Calculated properties

YMg₂Pt₂ in Cmc2₁ by r²SCAN → plasma frequency ωp 3.76 eV, r.m.s. Fermi speed 5.00 ×10⁵ m/s, ρ0λ product 18.3 ×10⁻¹⁶ Ω m², plasma frequency along the direction where it is lowest 3.63 eV, max. plasma freq. 3.96 eV, product of bulk resistivity and mean free path (ρ0λ) along the optimal axis 16.6 ×10⁻¹⁶ Ω m²
Y8C3OSe4 in R-3m by r²SCAN → plasma frequency ωp 3.43 eV, r.m.s. Fermi speed 5.87 ×10⁵ m/s, ρ0λ product 25.6 ×10⁻¹⁶ Ω m², plasma frequency along the direction where it is lowest 2.92 eV, max. plasma freq. 3.66 eV, product of bulk resistivity and mean free path (ρ0λ) along the optimal axis 23.3 ×10⁻¹⁶ Ω m²
Ca6As2NS in P21/c by r²SCAN → plasma frequency ωp 0.83 eV, r.m.s. Fermi speed 1.79 ×10⁵ m/s, ρ0λ product 139 ×10⁻¹⁶ Ω m², plasma frequency along the direction where it is lowest 0.75 eV, max. plasma freq. 0.94 eV, product of bulk resistivity and mean free path (ρ0λ) along the optimal axis 103 ×10⁻¹⁶ Ω m²
PdAgAl₂ in P4/mmm by r²SCAN → plasma frequency ωp 7.47 eV, r.m.s. Fermi speed 12.7 ×10⁵ m/s, ρ0λ product 11.3 ×10⁻¹⁶ Ω m², plasma frequency along the direction where it is lowest 7.45 eV, max. plasma freq. 7.48 eV, product of bulk resistivity and mean free path (ρ0λ) along the optimal axis 11.1 ×10⁻¹⁶ Ω m²